Calculated properties

ScTi₂Pt (space group P4₂/mmc) by DFT-r2SCAN => volume 17 Å³/atom
TlScO₂ (space group Pmn2₁) by DFT-r2SCAN => volume 17 Å³/atom
ScMnB₄ (space group Cmmm) by DFT-r2SCAN => volume 9 Å³/atom
Hg(NH₂)Br (space group Pmma) by r2SCAN+D4 => volume 17 Å³/atom